Formula; Space group; Case; Functional; Remark; Result
orthorhombic Ge2N2O; Imm2, #44; +0.8% biaxial strain in the (001) plane; SCAN0; -; calculated minimum direct energy gap 5.359 eV
rhombohedral Ba2IrCu; R3m, #160; at 0.5 GPa; r²SCAN; doubtful; average vF 2.788 10⁵ m/s